Computed values

When LiCu3 (Pm-3m) is calculated with DFT (PBEsol), the near-Fermi-level density of states (DOS, window half-width ≈ 0.4 eV) is 0.286 states/eV per atom, the unscreened plasma energy averaged over polarisation directions is 7.670 eV, the (ρλ)_avg over directions is 7.877 10⁻¹⁶ Ω m² and the mixing energy relative to Li and Cu in the Fm-3m structure is -9.211 meV per atom.
We ran TPSS on the (0 0 1) surface of potassium fluoride (KF) (Fm-3m, #225) (slab thickness = 13.5 Å) and found that its calculated E_g (direct) is 5.360 eV. Experimentally, bulk KF (rocksalt, Fm-3m) has a band gap of 10.7 eV.